According to r2SCAN, Ar trapped at a vacancy of Ti in Ti5Si3 in P63/mcm (the lowest of the inequivalent Ti sites, Ar next to 5 Ti and 3 Si, including the vacancy's formation, Ar taken from Ar gas, removed Ti referred to the pure element) (remark: not checked against measurements) has a solution energy (without zero-point energy) of 6.85 eV and a solution energy (with zero-point energy) of 6.89 eV.